Ti4W2Si3C3 [C2/c, No. 15]
functional: r2SCAN
2p orbital population per C atom (occupied states): 3.3
centroid of the occupied C 2p PDOS (EF = 0): -4.68 eV

Mn4ZnAlC2 [P-6m2, No. 187]
functional: r2SCAN
2p orbital population per C atom (occupied states): 3.4
centroid of the occupied C 2p PDOS (EF = 0): -5.30 eV